{"compound": "Re4S5Se3", "space_group": "P3m1", "method": "DFT-r2SCAN", "calculated band gap E_g [eV]": 0.00}
{"compound": "As2Te2S", "space_group": "R3m", "method": "PBE+D3(BJ)", "lowest zone-center optical phonon frequency (negative if imaginary) [cm^-1]": -50.79}